## HfTiNbSn, slab model of the (110) surface, thickness of about 12 Å, with substitution of the outermost Sn by Pb
HSE06 hybrid DFT results
work function: 4.4 eV

## SrY2Ni4Ga2 in C2/m
GGA-PBEsol results
near-Fermi-level density of states (DOS, window half-width ≈ 0.4 eV): 0.664 states/eV per atom